First-principles data

When Ce$_2$AlGe$_6$ (No. 12) is calculated with DFT-r2SCAN, the formation enthalpy is -0.49 eV atom⁻¹.